Simulation summary

Formula	Space group	System	Method	Calculated bandgap [eV]
ordered MgSnSe₁.₅Te₀.₅	Cm	-	WC	0.4
ordered FrTlI₁.₅Br₀.₅	Pm	uniaxial [001] strain of +2%, laterally clamped	r2SCAN+SOC	3.0
ordered In₀.₂₅Al₀.₇₅P₀.₅As₀.₅	Cm	-	rev-vdW-DF2	1.5
ZnGeO₃ ilmenite	-	-	HSE06	4.4